Calculated properties

crystal; case; theory; remark; ZPE correction to the sublimation energy [kJ/mol]
solid Ca(C14H23)2(thf) (C14H23 has SMILES CC(C)c1cc(C(C)C)c(C(C)C)[cH-]1); molecular crystal, space group C2/c, Z = 2 in the primitive cell, hypothetical structure based on the Sr analogue; rev-vdW-DF2; this method missed its lab check on differences between like compounds; -4.7